Simulation summary

r²SCAN+D3(BJ) gives an As atom occupying a N lattice site (site 2 of 2) in orthorhombic beryllium silicon nitride (1/32 substitution) (remark: doubtful: it includes the strain energy of another functional's geometry) a substitutional energy of 6.9 eV.
r2SCAN meta-GGA predicts that a Ga atom occupying a Si lattice site in monoclinic Cu2SiS3 (1/6 substitution) has an a of 6.339 angstrom, a b of 11.12 angstrom, a unit-cell edge length c of 6.312 angstrom, a ⟨dNN⟩ (dopant site, 4-fold coordination) of 2.290 angstrom and a relative change in volume per atom of 0.898 %.
r2SCAN meta-GGA gives a B atom occupying a C lattice site (site 2 of 5) in MoTa2Zr2C5 (Imm2) (1/15 substitution) an a of 3.207 angstrom, a b of 4.554 angstrom, a unit-cell edge length c of 16.05 angstrom, a ⟨dNN⟩ (dopant site, 6-fold coordination) of 2.290 angstrom and a relative change in volume per atom of 0.684 %.
HSE06 hybrid DFT predicts that the (10-10) surface of BaHfS3 (R-3c) (6.1 Å film) has a calculated Eg (direct) of 2.780 eV.
r²SCAN+D3(BJ) predicts that a (100)-oriented surface of germanium oxide (Pna21) (5.2-Å-thick slab) has an electron affinity of 4.3 eV.
HSE06 hybrid DFT gives the (100) surface of YRuSn3 (I4mm) (9.3 Å film) (remark: doubtful: the cells may differ in a second way, such as a distortion that only some of them made, so their differences needn't come from the stated change) an E_vac − EF of 4.2 eV.
r2SCAN meta-GGA gives Fe substituting for V in VRh3 (Pm-3m) (12.5% Fe) a density of states within about 0.4 eV of the Fermi energy of 0.706 states/eV per atom, a spin polarisation near the Fermi level of 4.54 %, a cell spin magnetic moment of 4.797 μ_B and a largest local spin magnetic moment μ_spin of 3.509 μ_B.
HSE06 hybrid DFT predicts that ordered Na0.25Li0.75CaTlSn (P-43m) has a mixing energy relative to NaCaTlSn and LiCaTlSn in the F-43m structure of 1.486 meV/atom.
optPBE-vdW gives a (11-20)-oriented surface of MnAgSe2 (R3m) (7.3-Å-thick slab) (remark: not the ground state) a magnetic moment per atom of 1.0 μB per atom.
r²SCAN+rVV10 gives AgPdY2 (P4/mmm) a density of states within about 0.2 eV of the Fermi energy of 0.715 states/eV per atom and an avg. Fermi velocity vF of 5.234 10⁵ m/s.
r2SCAN meta-GGA predicts that a C atom occupying a N lattice site (next to 4 Sc) in ordered Sc0.5Al0.5N (R3m) (1/16 substitution) has a cell spin magnetic moment of 1 μ_B and a largest local spin magnetic moment μ_spin of 0.543 μ_B.
DFT (PBEsol) predicts that a (100)-oriented surface of Ru2YGeSi (I4mm) (6.2-Å-thick slab) has a density of states within about 0.2 eV of the Fermi energy of 0.695 states/eV per atom.
r2SCAN meta-GGA gives W substituting for Cr in ScCrO4 (I41/amd) (1 in 6) a density of states within about 0.4 eV of the Fermi energy of 0.256 states/eV per atom, a spin polarisation near the Fermi level of 99.92 %, a cell spin magnetic moment of 6 μ_B and a largest local spin magnetic moment μ_spin of 1.175 μ_B.
DFT (PBEsol) gives a (11-20) film of BaYZn2Ge2 (about 8 Å thick (on the ordered crystal's own axes), with Li for the outermost Zn) an avg. NN distance rNN of 2.699 angstrom, a thickness between the outermost atoms of 7.331 angstrom and a nearest-neighbour separation between a substitutional atom and the host film of 2.506 angstrom.
HSE06 hybrid DFT gives ordered Mg0.4Cd0.6S0.8Se0.2 (R3m) an a of 4.135 angstrom and a unit-cell edge length c of 50.71 angstrom.
r²SCAN+SOC gives Er substituting for W in scheelite-type BaWO4 (I41/a) (1 in 4) a cell spin magnetic moment of 5.933 μ_B, a largest local spin magnetic moment μ_spin of 3.063 μ_B and a magnitude of the largest atomic orbital magnetic moment of 1.028 μ_B.
r2SCAN meta-GGA predicts that a (100)-oriented surface of Ti3WC4 (I4/mmm) (4.3-Å-thick slab) has a surface energy of 1.8 J m⁻².
rev-vdW-DF2 gives a Zr atom occupying a Mo lattice site in Al5Mo (R-3c) (1/8 substitution) a density of states within about 0.4 eV of the Fermi energy of 0.234 states/eV per atom.
r²SCAN+D3(BJ) predicts that the neutral Se vacancy (site 1 of 10) in MoTa4Se10 (Cm) (cell size N_atoms = 45) has a mean outward relaxation of the nearest neighbours around the defect of 0.446 angstrom and a maximum change in position of a host atom of 1.638 angstrom.
mBEEF gives a (110)-oriented surface of GaCu2Ti3 (P4/mmm) (7.9-Å-thick slab) a density of states within about 0.2 eV of the Fermi energy of 1.215 states/eV per atom.
r2SCAN meta-GGA predicts that the (001) surface of TiPdP (Pnma) (7.3 Å film) (remark: doubtful: it includes the strain energy of another functional's geometry) has a surface energy of 1.7 J m⁻².
MACE-MPA-0 (machine-learned potential) predicts that Co4NiIn5 (P4/mmm) has an enthalpy of formation of 0.1 eV atom⁻¹.
r2SCAN meta-GGA predicts that a Bi atom occupying a Se lattice site in ordered AgIn0.5Ga0.5SeTe (C2) (1/8 substitution) has a substitutional energy of 1.8 eV.
r2SCAN meta-GGA predicts that an As atom occupying a Si lattice site in Pd4Zr3Ge2Si2 (C2/m) (1/6 substitution) has an a of 7.931 angstrom, a b of 13.36 angstrom, a unit-cell edge length c of 4.006 angstrom, a ⟨dNN⟩ (dopant site, 6-fold coordination) of 2.551 angstrom and a relative change in volume per atom of 0.682 %.